DFT results

At the Tersoff (force field) level, low quartz (SiO2) ((0001) biaxial strain, ε∥ = +2.4%, ε⊥ = 0) shows an energy relative to the unstrained cell of 8.003 meV/atom and a mean in-plane stress, positive in tension of 3.838 GPa. According to PET-MAD-S 1.6 (machine-learned potential), Pd8PI [P-4] (+2% uniaxial strain along [110]) has an energy relative to the unstrained cell of 2.161 meV/atom and a uniaxial stress, positive in tension of 2.128 GPa. According to r2SCAN meta-GGA, ordered Cd0.5Zn0.5Sn2O5 [Amm2] (-1% equibiaxial strain in (010)) has an energy relative to the unstrained cell of 2.300 meV/atom and a mean in-plane stress, positive in tension of -2.554 GPa. According to LAK, the tin lead sulfide SnPb2S3 [Immm] ((001) biaxial strain, ε∥ = +4.5%, ε⊥ = 0) has an energy relative to the unstrained cell of 38.59 meV/atom and a mean in-plane stress, positive in tension of 4.567 GPa. At the PET-OMAD-S (machine-learned potential) level, Ge3Si7 [R3m] (-1.6% biaxial strain in the (010) plane) shows an energy relative to the unstrained cell of 5.444 meV/atom and a mean in-plane stress, positive in tension of -2.647 GPa. At the DFT (PBEsol) level, perovskite SnBaO3 (+0.5% uniaxial deformation along [001]) shows an energy relative to the unstrained cell of 0.214 meV/atom and a uniaxial stress, positive in tension of 1.195 GPa. According to DFT (PBEsol), ordered ZnGa0.5Al1.5O4 [Cm] (+2.4% equibiaxial strain in (100)) has an energy relative to the unstrained cell of 12.89 meV/atom and a mean in-plane stress, positive in tension of 8.460 GPa. According to rigid-ion Morse (force field), layered α-AlLiO2 (-1.2% equibiaxial strain in (0001)) has an energy relative to the unstrained cell of 3.857 meV/atom and a mean in-plane stress, positive in tension of -6.614 GPa. At the MACE-MPA-0 (machine-learned potential) level, ordered In0.25Ga0.25Al0.5P [R3m] (-0.75% equibiaxial strain in (10-10)) shows an energy relative to the unstrained cell of 1.227 meV/atom and a mean in-plane stress, positive in tension of -1.187 GPa. At the PET-OMAD-S (machine-learned potential) level, the copper zinc scandium selenide CuZn2ScSe4 [I-42m] (-2% equibiaxial strain in (001)) shows an energy relative to the unstrained cell of 3.019 meV/atom and a mean in-plane stress, positive in tension of -1.065 GPa. At the PET-OMat-S (machine-learned potential) level, ordered Sn0.125Si0.875 [R3] (-3% equibiaxial strain in (11-20)) shows an energy relative to the unstrained cell of 15.98 meV/atom and a mean in-plane stress, positive in tension of -4.483 GPa. At the TPSS level, ordered MgSe0.25Te0.75 [P-4m2] (+1.5% equibiaxial strain in (100)) shows an energy relative to the unstrained cell of 2.704 meV/atom and a mean in-plane stress, positive in tension of 0.905 GPa. At the r2SCAN meta-GGA level, tetragonal chalcocite (Cu2S) (-1% uniaxial deformation along [110]) shows an energy relative to the unstrained cell of 0.328 meV/atom and a uniaxial stress, positive in tension of -0.719 GPa. According to DFT (PBEsol), orthorhombic Ag2SO4 [Fddd] (-2% biaxial strain in the (100) plane) has an energy relative to the unstrained cell of 2.829 meV/atom and a mean in-plane stress, positive in tension of -1.611 GPa. According to PET-MAD-S 1.6 (machine-learned potential), KCu2TaSe4 [Ama2] (+1% biaxial strain in the (010) plane) has an energy relative to the unstrained cell of 0.850 meV/atom and a mean in-plane stress, positive in tension of 0.490 GPa. According to PET-OMat-S (machine-learned potential), Ta3Nb3C2N4 [Cm] (+2% biaxial strain in the (001) plane) has an energy relative to the unstrained cell of 14.50 meV/atom and a mean in-plane stress, positive in tension of 10.14 GPa. According to DFT (PBEsol), a sheet of Bi5SbTe9 (+0.5% biaxial strain in its plane) has an energy relative to the unstrained cell of 0.339 meV/atom and a mean in-plane stress, positive in tension of 0.350 N/m. At the DFT-LDA level, GeO2 [I-4m2] (-1% equibiaxial strain in (100)) shows an energy relative to the unstrained cell of 0.448 meV/atom and a mean in-plane stress, positive in tension of -0.397 GPa. According to r2SCAN meta-GGA, the tungsten oxide WO3 [P-421m] ((001) biaxial strain, ε∥ = +2.4%, ε⊥ = 0) has an energy relative to the unstrained cell of 16.27 meV/atom and a mean in-plane stress, positive in tension of 7.309 GPa. At the SevenNet-l3i5 (machine-learned potential) level, the Ca-Mn-Pb compound CaMnPb2 [I-4m2] ((001) biaxial strain, ε∥ = +2%, ε⊥ = 0) shows an energy relative to the unstrained cell of 6.280 meV/atom and a mean in-plane stress, positive in tension of 1.813 GPa. At the PET-OMAD-S (machine-learned potential) level, Cd4SeTe3 [P3m1] (+1% biaxial strain in the (0001) plane) shows an energy relative to the unstrained cell of 1.524 meV/atom and a mean in-plane stress, positive in tension of 0.703 GPa. According to DFT (PBE), ordered PbS0.2Te0.8 [I4/mmm] (+3% uniaxial deformation along [100]) has an energy relative to the unstrained cell of 4.337 meV/atom and a uniaxial stress, positive in tension of 1.384 GPa. At the PET-OMat-S (machine-learned potential) level, In3GaAs2Sb2 [Cm] (+1.2% biaxial strain in the (010) plane) shows an energy relative to the unstrained cell of 2.357 meV/atom and a mean in-plane stress, positive in tension of 1.005 GPa. At the PET-OMAD-S (machine-learned potential) level, ordered AlP0.5Sb0.5 [R3m] ((11-20) biaxial strain, ε∥ = -2.4%, ε⊥ = 0) shows an energy relative to the unstrained cell of 13.82 meV/atom and a mean in-plane stress, positive in tension of -3.958 GPa.